a free-standing (011) film of 8 cation layers cut from polar orthorhombic (Pca21) ZrO2 (polar axis c, with 1 H2O taken up on each face per 38 Å² cell) was studied in r²SCAN+rVV10 (remark: not checked against measurements; it may have no barrier to the lower form; sensitive to the arrangement of H; only metastable), where its vacuum level offset ΔE_vac (positive polar face minus negative polar face) equals -1.92 eV.
Within PBEsol on r²SCAN+rVV10 geometries, a vacuum-separated Hf₀.₅Zr₀.₅O₂ (011) slab containing 8 cation planes and constructed from the non-centrosymmetric orthorhombic structure (space group Pca2_1) (P ∥ c, alternating Hf/Zr planes, 3 HF(ads)/37 Å² on each face) (remark: not checked against measurements; sensitive to the arrangement of H) is found to have a vacuum level offset ΔE_vac (positive polar face minus negative polar face) of -1.37 eV.
a vacuum-separated HfO₂ (101) slab containing 5 cation planes and constructed from the non-centrosymmetric orthorhombic structure (space group Pca2_1) (bulk polarization along c, pristine surfaces) was studied in PBEsol on r²SCAN+rVV10 geometries (remark: not checked against measurements; it may have no barrier to the lower form; only metastable), where its vacuum level offset ΔE_vac (positive polar face minus negative polar face) equals -1.10 eV.